crystal & symmetry & case & method & remark & result \\
\hline
BaB$_{2}$PbO$_{6}$ & R$\bar{3}$, rhombohedral & ε$_{biax}$ = +1% in the (10$\bar{1}$0) plane & PBEsol & - & lowest optical phonon at the zone centre (negative if imaginary) 73.96 cm⁻¹; mean electronic relative permittivity 3.970; long-wavelength refractive index (mean over directions) 1.992 \\
Hf$_{2}$GeTiO$_{8}$ & Cmm2, orthorhombic & in the Hf$_{2}$ZrTiO$_{8}$ lattice & r2SCAN & doubtful: two programs disagree under PBEsol & lowest optical phonon at the zone centre (negative if imaginary) -90.15 cm⁻¹ \\
ordered MgS$_{0.2}$Te$_{0.8}$ & I$\bar{4}$m2, tetragonal & - & MACE-MPA-0 (machine-learned potential) & - & lowest optical phonon at the zone centre (negative if imaginary) 39.40 cm⁻¹ \\
ZrSrP$_{2}$O$_{8}$ & C2/m, monoclinic & - & PBEsol & - & lowest optical phonon at the zone centre (negative if imaginary) -41.54 cm⁻¹; mean electronic relative permittivity 3.111; long-wavelength refractive index (mean over directions) 1.764 \\
MgHg3ZnTe5 & R3m & +1.2% uniaxial strain along [11-20] & PBEsol & - & lowest optical phonon at the zone centre (negative if imaginary) 16.80 cm⁻¹ \\
ilmenite-type magnesium metastannate & - & - & r2SCAN & - & lowest optical phonon at the zone centre (negative if imaginary) 159.7 cm⁻¹ \\
Au$_{5}$Ge & C2/m, monoclinic & - & HSE06 & doubtful: it relaxed to a cell whose proportions differ from the given one's by over 8% & lowest optical phonon at the zone centre (negative if imaginary) 27.04 cm⁻¹ \\
Cd4ZnSeTe4 & I-4m2 & -2.25% biaxial strain in the (001) plane & PBEsol & - & lowest optical phonon at the zone centre (negative if imaginary) 27.58 cm⁻¹ \\